| compound | symmetry | method | result |
|---|---|---|---|
| Sn2Ag4Sr3 | C2/m | DFT (r2SCAN) | unscreened Drude ħω_p 3.19 eV; smallest principal value of unscreened ħω_p 2.21 eV; lowest bulk plasmon energy 10.64 eV; plasmonic figure of merit −ε′/ε″ at 633 nm 0.19; fraction of incident sunlight absorbed by an opaque specimen 44 %; visible light transmission (VLT) through a 10 nm film 32 % |
| Ti3NbC4 | Cmmm | DFT (r2SCAN) | unscreened Drude ħω_p 5.17 eV; lowest bulk plasmon energy 12.36 eV; fraction of incident sunlight absorbed by an opaque specimen 51 %; visible light transmission (VLT) through a 10 nm film 26 %; spectral width of the hyperbolic regime 0.00 eV; ⟨ε2^inter⟩ (800–2500 nm) 7.7 |
| AlAu4Sr2Ge3 | P-4m2 | DFT (r2SCAN) | unscreened Drude ħω_p 5.21 eV; smallest principal value of unscreened ħω_p 4.76 eV; lowest bulk plasmon energy 12.94 eV; plasmonic figure of merit −ε′/ε″ at 633 nm 0.26; fraction of incident sunlight absorbed by an opaque specimen 39 %; visible light transmission (VLT) through a 10 nm film 32 % |
| Sm2Cu2In | P4/mbm | DFT (r2SCAN) | unscreened Drude ħω_p 3.63 eV; smallest principal value of unscreened ħω_p 3.15 eV; lowest bulk plasmon energy 12.98 eV; plasmonic figure of merit −ε′/ε″ at 633 nm 0.12; fraction of incident sunlight absorbed by an opaque specimen 43 %; visible light transmission (VLT) through a 10 nm film 31 % |